Calculated properties

CdCu4S5 in R3m
functional: PET-MAD-S 1.6 (machine-learned potential)
enthalpy of formation: -0.3 eV/atom

Hf₄Cu₃SnO₁₂ in Im3̄
functional: DFT-PBEsol
enthalpy of formation: -2.4 eV/atom

MoZr₂HfN₄ in Pmm2
functional: DFT-PBEsol
enthalpy of formation: -1.6 eV/atom

MnGa2Se4 in I-42m
functional: DFT-PBE
enthalpy of formation: -0.6 eV/atom

InPbO₃ in Pm3̄m
functional: DFT-PBEsol
enthalpy of formation: -1.0 eV/atom

platinum dibismuthide (PtBi₂) in P3̄m1, initial symmetry P3̄m1
functional: DFT (r2SCAN)
remark: doubtful: it includes the strain energy of another functional's geometry
enthalpy of formation: -0.2 eV/atom

AuMnP in P6̄2m
functional: MACE-MPA-0 (machine-learned potential)
enthalpy of formation: 0.1 eV/atom

FeCaSr₂O₄ in Pmmm
functional: DFT-PBEsol
enthalpy of formation: -2.3 eV/atom